Simulation summary

## IrCuAl2 (space group P4/mmm)
PET-OMAD-S (machine-learned potential) results
volume: 13.1 Å³/atom